Simulation summary

cubic MgS (F$\bar{4}$3m), N$_\text{S}$, at the defect's most favorable μ limit / r²SCAN with HSE06 band edges (remark: further charges may be stable) / formation energy with Fermi level in mid gap 1.70 eV
anti-K2NiF4-type Ca$_{4}$Sb$_{2}$O, Li$_\text{Ca}$, Wyckoff position 4c at (0, 0.5, 0), growth conditions giving the defect its lowest formation energy / r²SCAN+rVV10 with HSE06 band edges / formation energy with Fermi level in mid gap 0.06 eV
tetragonal AlIn$_{3}$Sb$_{4}$ (I$\bar{4}$2m), O$_\text{Sb}$, at the defect's most favorable μ limit / r²SCAN+rVV10 with HSE06 band edges / formation energy with Fermi level in mid gap 3.75 eV
2H-WS$_{2}$ (P6$_{3}$/mmc), substitutional vanadium impurity at the W site, at the defect's most favorable μ limit / r²SCAN+rVV10 with HSE06 band edges / formation energy with Fermi level in mid gap -0.39 eV